Computed values

When ZnN (space group F-43m) is calculated with PBEsol, the a-axis lattice constant is 4.519 Å, the density is 5.714 g cm⁻³ and the mean nearest-neighbour (NN) spacing is 1.957 Å. When Ga4SiC4 (space group P6_3mc) is calculated with HSE06, the a-axis lattice constant is 3.298 Å, the c-axis lattice parameter is 22.66 Å, the density is 5.525 g cm⁻³, the mean nearest-neighbour (NN) spacing is 1.964 Å, the shortest C–neighbor distance in the first coordination shell is 1.882 Å and the maximum distance from C to its first-shell neighbors is 2.166 Å.